According to r²SCAN, Co at the Σ3 (111) symmetric tilt boundary about [1$\bar{1}$0] in bcc W (interstitial, 5.75 solute atoms per nm²) has a shortest Co-W distance of 2.30 Å, a Bader charge of the Co solute of -0.69 e and an expansion normal to the boundary, relative to the clean one of 0.47 Å.